Within r2SCAN, Y5Au2Bi [I4/mcm] is found to have a field gradient Vzz (Bi) of -13.0 ×10²¹ V/m², a field gradient's asymmetry (Bi) of 0.00, a quadrupole coupling size (Bi) of 132 MHz and a highest NQR line (Bi) of 22.1 MHz.

Within r2SCAN, CaPdCuP2 [I-4m2] is found to have a field gradient Vzz (Ca) of -0.48 ×10²¹ V/m², a field gradient's asymmetry (Ca) of 0.00, a quadrupole coupling size (Ca) of 0.476 MHz, a highest NQR line (Ca) of 0.102 MHz, a field gradient Vzz (Cu) of 0.12 ×10²¹ V/m² and a field gradient's asymmetry (Cu) of 0.00.

LiTlGe2Cl6 [C2/c] was studied in r²SCAN+rVV10, where its field gradient Vzz (Ge) equals -9.36 ×10²¹ V/m², its field gradient's asymmetry (Ge) equals 0.10, its quadrupole coupling size (Ge) equals 44.4 MHz and its highest NQR line (Ge) equals 7.39 MHz.

Li2VO2(PO4) [Pna2_1] was studied in r2SCAN, where its field gradient Vzz (V) equals -4.91 ×10²¹ V/m², its field gradient's asymmetry (V) equals 0.60, its quadrupole coupling size (V) equals 6.18 MHz, its highest NQR line (V) equals 1.27 MHz, its field gradient Vzz (P) equals -2.74 ×10²¹ V/m² and its field gradient's asymmetry (P) equals 0.34.